Computed values

formula  system  theory  remark  result
clean Cu(110)  MoO2Cl2 adsorbed on a full inhibitor layer of (dimethylamino)trimethylsilane (bound by SiMe3(NMe2) → SiC5H14N* + ½ H2; 1.9 per nm²), surface cell area 1.08 nm²  transition-state theory on rev-vdW-DF2//r2SCAN+rVV10  not checked against measurements; with estimated vibrations  Arrhenius activation energy of molecular desorption (400 °C) 1.20 eV; log10 of the rate constant of molecular desorption in s⁻¹ (250 °C) 5.5; log10 of the rate constant of molecular desorption in s⁻¹ (400 °C) 8.2; log10 of the rate constant of molecular desorption in s⁻¹ (550 °C) 9.8
(0001)-oriented Ru with a (2×2) superstructure of hcp-bound O (one O per four surface Ru atoms)  tricarbonyl(trimethylenemethane)ruthenium adsorbed on a full inhibitor layer of (dimethylamino)trimethylsilane (bound by SiMe3(NMe2) → SiC3H9* + C2H6N*; 1.1 per nm²), surface cell area 1.76 nm²  r2SCAN+rVV10  not checked against measurements; the inhibitors move aside, over an unknown barrier  molecular adsorption energy (negative if bound) -2.21 eV
bare TiN(100)  reaction C4H12NSi* → CH3* + C3H9NSi* at a full inhibitor layer of bis(dimethylamino)dimethylsilane (bound by SiMe2(NMe2)2 → SiC4H12N* + C2H6N*; 1.1 per nm²), 1.78 nm² cell  optB88-vdW//r2SCAN+rVV10  r2SCAN+rVV10 missed its lab check on layers' densities and losses  activation barrier 1.75 eV
amorphous SiO2 film surface with an areal OH density of 4.1/nm²  reaction O-[C3H9Si]* + Cu(hfac)2 → O-Cu(hfac)* + [C3H9Si]hfac (Cu(hfac)2 = bis(hexafluoroacetylacetonato)copper) at a full inhibitor layer of (dimethylamino)trimethylsilane (bound by SiMe3(NMe2) + H* → SiC3H9* + C2H7N; 2.8 per nm²), less one molecule per cell,, surface cell area 1.45 nm²  rev-vdW-DF2//r2SCAN+rVV10  not checked against measurements; from a constrained structure, not a true saddle; one patch of a glass that a learned potential made; the slab has a lower form  transition-state energy (relative to the separated reactants) 1.56 eV; activation barrier (from the adsorbed state) 2.40 eV
bare W(110)  reaction [C4H9S]* + ZrCp(NMe2)3 → NMe2* + [C4H9S]Zr(C5H5)(NMe2)2 (ZrCp(NMe2)3 = (cyclopentadienyl)tris(dimethylamido)zirconium) at a full inhibitor layer of butanethiol (bound by BuSH → C4H9S* + ½ H2; 6.1 per nm²), less one molecule per cell,, 1.48 nm² cell  rev-vdW-DF2//r2SCAN+rVV10  not checked against measurements; from a constrained structure, not a true saddle; the reference layer relaxed to a lower form  transition-state energy (relative to the separated reactants) 6.19 eV; activation barrier (from the adsorbed state) 6.74 eV
monoclinic HfO2(-111) chlorinated to 2.3 Cl/nm² at terminal sites and 6.9 Cl/nm² at bridging sites  reaction Mo(PhEt)2 → Mo(PhEt)* + PhEt (Mo(PhEt)2 = bis(ethylbenzene)molybdenum), 10 Pa gas pressure, 1.31 nm² cell  transition-state theory on rev-vdW-DF2//r2SCAN+rVV10  this method missed its lab check on sticking probabilities; a lower path may exist; a spin crossing wasn't calculated; includes the strain of a crowded layer; the saddle may be that of another motion  log10 of the reverse rate constant in s⁻¹ (250 °C) 7.1; log10 of the reaction probability per collision (250 °C) -14.3
clean C54-type TiSi2(001) in comparison with amorphous SiO2 at a surface OH concentration of 4.1 per nm²  initial uptake of (2,4-dimethylpentadienyl)(ethylcyclopentadienyl)ruthenium with no inhibitor, at 10 Pa precursor  transition-state theory on optB88-vdW//r2SCAN+rVV10 (no better than guessing on published processes)  r2SCAN+rVV10 missed its lab check on sticking probabilities; first steps on ideal surfaces, not a film's selectivity; one patch of a glass that a learned potential made; the slab has a lower form; this approach missed its lab check on selectivity; uptake on SiO2 is rough; uptake on TiSi2(001) may be too high  log10 of the uptake rate on TiSi2(001) over that on SiO2 (250 °C) 4.3; log10 of the uptake rate on TiSi2(001) over that on SiO2 (350 °C) 3.4
amorphous Si3N4 with 4.3×10¹⁴ cm⁻² NH2 and 4.3×10¹⁴ cm⁻² NH  reaction [C6H12BO2]* + Ru(tmm)(CO)3 → [C6H12BO2]Ru(tmm)(CO)2* + CO (Ru(tmm)(CO)3 = tricarbonyl(trimethylenemethane)ruthenium) at a full inhibitor layer of pinacolborane (bound by HBpin + H* → BC6H12O2* + H2; 1.7 per nm²), surface cell area 1.16 nm²  r2SCAN+rVV10  not checked against measurements; its edge-sharing tetrahedra may be unusually reactive; one patch of a glass that a learned potential made; the slab has a lower form  transition-state energy (relative to the separated reactants) 1.61 eV; activation barrier (from the adsorbed state) 2.18 eV; reaction energy (from the separated reactants to the adsorbed products) 1.23 eV; reaction energy (from the separated reactants to the separated products) 1.24 eV
bare Mo(110)  reaction AlCl3 → AlCl* + Cl* + Cl* at a full inhibitor layer of (dimethylamino)trimethylsilane (bound by SiMe3(NMe2) → SiC5H14N* + ½ H2; 2.0 per nm²), 1.54 nm² cell, gas at 10 Pa  transition-state theory on r2SCAN+rVV10  not checked against measurements; a higher saddle may lie on the way; the inhibitors move aside, over an unknown barrier; with estimated vibrations  log10 of the prefactor of the reaction from the adsorbed state in s⁻¹ (250 °C) 13.1; log10 of the rate constant of the reaction from the adsorbed state in s⁻¹ (250 °C) 12.3
amorphous MoO3 with 4.1 × 10¹⁴ OH/cm² (model of Mo native oxide)  reaction O-[C5H5N]* + MoO2Cl2 → O-MoOCl2(O[C5H5N])* at a full inhibitor layer of pyridine (bound by pyridine → C5H4N* + H*; 2.0 per nm²), less one molecule per cell,, surface cell area 1.46 nm²  r2SCAN+rVV10  not checked against measurements; one patch of a glass that a learned potential made  reaction energy (from the separated reactants to the adsorbed products) -0.15 eV
amorphous Al2O3 film surface with an areal OH density of 7.2/nm²  reaction O-H* + MoO2(acac)2 → O-MoO2(acac)* + Hacac (MoO2(acac)2 = bis(acetylacetonato)dioxomolybdenum) at a full inhibitor layer of acetylacetone (enol) (bound by Hacac + OH* → C5H7O2* + H2O; 3.6 per nm²), less one molecule per cell,, surface cell area 1.11 nm²  HSE06-D3(BJ)//r2SCAN+rVV10  not checked against measurements; one patch of a glass that a learned potential made; the inhibitors move aside, over an unknown barrier; the slab has a lower form; the top may be a constrained point on the way into the layer  transition-state energy (relative to the separated reactants) 0.11 eV
hexagonal La2O3(0001) surface with a hydroxyl density of 10.0 OH/nm²  HfCl4 adsorbed on a full inhibitor layer of aniline (bound by aniline + OH* → C6H6N* + H2O; 3.3 per nm²), less one molecule per cell,, surface cell area 1.20 nm²  ωB97M-V//r2SCAN+rVV10  not checked against measurements; the slab has a lower form; the surface has many forms, and lower ones may exist  molecular adsorption energy (negative if bound) -1.93 eV
disordered RuO2 layer on Ru(0001), with 3.8 OH per nm² (a model of ruthenium's native oxide)  tricarbonyl(1,3-cyclohexadiene)ruthenium adsorbed, 1.57 nm² cell, gas at 10 Pa  transition-state theory on optB88-vdW//r2SCAN+rVV10  not checked against measurements; a lower, reacted state exists; its electronic state is in doubt; one patch of a glass that a learned potential made  log10 of the equilibrium fractional coverage by the intact molecule, ignoring reactions (250 °C) -4.5
a-Si2N2O (NH2: 1.7 nm⁻², OH: 3.4 nm⁻², NH: 3.4 nm⁻²)  reaction N-H* + Mo(PhEt)2 → N-Mo(PhEt)(PhEt·H)* (Mo(PhEt)2 = bis(ethylbenzene)molybdenum), 10 Pa gas pressure, 1.18 nm² cell  transition-state theory on ωB97M-V//r2SCAN+rVV10  r2SCAN+rVV10 missed its lab check on sticking probabilities; a lower path may exist; crowded by its periodic images; its edge-sharing tetrahedra may be unusually reactive; one patch of a glass that a learned potential made; the product can fall back, so it assumes a further step that takes 1 s; the slab has a lower form; with estimated vibrations  log10 of the net rate per site in s⁻¹, ignoring competing reactions (150 °C) -28.1; log10 of the net rate per site in s⁻¹, ignoring competing reactions (250 °C) -25.6; log10 of the net rate per site in s⁻¹, ignoring competing reactions (350 °C) -23.8; log10 of the net rate per site in s⁻¹, ignoring competing reactions (450 °C) -22.6
Si(110):H with one Si–H bond per top-layer atom  MoCl5 adsorbed, surface cell area 1.25 nm²  transition-state theory on r2SCAN+rVV10  not checked against measurements  Arrhenius activation energy of molecular desorption (250 °C) 0.38 eV; log10 of the prefactor of molecular desorption in s⁻¹ (250 °C) 16.6; log10 of the rate constant of molecular desorption in s⁻¹ (150 °C) 12.1; log10 of the rate constant of molecular desorption in s⁻¹ (250 °C) 13.0
hydroxylated monoclinic ZrO2(-111), with 4.5 bridging OH per nm², carrying the product of O-H* + MoO2(acac)2 → O-MoO2(acac)* + Hacac  H2 adsorbed, 1.33 nm² cell, gas at 10 Pa  transition-state theory on r2SCAN+rVV10  not checked against measurements  log10 of the equilibrium fractional coverage by the intact molecule, ignoring reactions (250 °C) -7.7